Crystal, Case, Theory, Remark, Result
"thermal ALD of NiAl on Al-terminated NiAl(100) from Ni(tmeda)Cl2, then Al(N(CH3)2)3, then H2", "doses: 10 Pa for 2 s then 100 Pa for 10 s then 100 Pa for 10 s, with 5 s purges, tmeda: tetramethylethylenediamine", a mean-field microkinetic model on optB88-vdW//rev-vdW-DF2 (worse than guessing on published processes), "this model missed its lab check; growth from the precursor alone may be false; the precursor already loosens a ligand as it lands; the model has no sink for the precursor's carbon, so any that stays limits growth; saturation is unsure, as dense layers rebuild the surface; self-limited growth, off the film's composition, with solid C favoured; the amount may depend on the film's assumed reach", net Al atom uptake per ALD cycle at 400 °C 26 atoms/nm²; net Ni atom uptake per ALD cycle at 400 °C 17 atoms/nm²
"thermal ALD of CuAl2 on Al/Cu-terminated θ-CuAl2(101) from Cu(P(CH3)3)(acac), then Al(CH3)3", "doses: 10 Pa for 2 s then 100 Pa for 10 s, with 5 s purges, acac: acetylacetonate", a mean-field microkinetic model on r2SCAN+rVV10//rev-vdW-DF2 (worse than guessing on published processes), "this model missed its lab check; growth from the precursor alone may be false; the precursor already loosens a ligand as it lands; the model has no sink for the precursor's carbon, so any that stays limits growth; saturation is unsure, as dense layers rebuild the surface; growth, off the film's composition, with solid C favoured; the co-reactant alone keeps depositing its own metal; the cycles swing, perhaps falsely, and their mean is taken", net Al atom uptake per ALD cycle at 300 °C 1.3 atoms/nm²; net Cu atom uptake per ALD cycle at 300 °C 1.2 atoms/nm²
thermal atomic layer deposition of TiAl on the Al-terminated (110) surface of γ-TiAl with a Ti(CH3)Cl3/AlCl3/H2 pulse sequence, "doses: 10 Pa for 2 s then 100 Pa for 10 s then 100 Pa for 10 s, with 5 s purges", a mean-field microkinetic model on rev-vdW-DF2 (worse than guessing on published processes), "this model missed its lab check; growth from the precursor alone may be false; the model has no sink for the precursor's carbon, so any that stays limits growth; saturation is unsure, as dense layers rebuild the surface; no growth of TiAl, with solid TiC favoured; that may be false, as this functional puts deposition too far uphill; the precursor alone deposits more if its residues can form a compound", net Al atom uptake per ALD cycle at 200 °C 0.00 atoms/nm²; net Ti atom uptake per ALD cycle at 200 °C 0.00 atoms/nm²
"thermal ALD of CuAl on Al/Cu-terminated η2-CuAl(001) (axes b < c < a) from [Cu(Me-amd)]2, then AlH(CH3)2", "doses: 10 Pa for 2 s then 100 Pa for 10 s, with 5 s purges, Me-amd: N,N'-dimethylacetamidinate", a mean-field microkinetic model on rev-vdW-DF2 (worse than guessing on published processes), "this model missed its lab check; growth from the precursor alone may be false; the precursor already loosens a ligand as it lands; the model has no sink for the precursor's carbon, so any that stays limits growth; the cycles deposit an excess of the co-reactant's metal, off the film's composition, with solid AlN favoured; the amount may depend on the film's assumed reach; the co-reactant alone keeps depositing its own metal", net Al atom uptake per ALD cycle at 100 °C 54 atoms/nm²; net Cu atom uptake per ALD cycle at 100 °C 5.7 atoms/nm²; net Al atom uptake per ALD cycle at 300 °C 840000 atoms/nm²; net Cu atom uptake per ALD cycle at 300 °C 6.3 atoms/nm²
"thermal ALD of IrAl on Al/Ir-terminated IrAl(110) from IrCp(CO)2, then Al(CH3CH(CH2)CH3)3", "doses: 10 Pa for 2 s then 100 Pa for 10 s, with 5 s purges", a mean-field microkinetic model on r2SCAN+rVV10//rev-vdW-DF2 (worse than guessing on published processes), "this model missed its lab check; the model has no sink for the precursor's carbon, so any that stays limits growth; no growth of IrAl; that may be false, as this functional puts deposition too far uphill", net Al atom uptake per ALD cycle at 100 °C 0.00 atoms/nm²; net Ir atom uptake per ALD cycle at 100 °C 0.00 atoms/nm²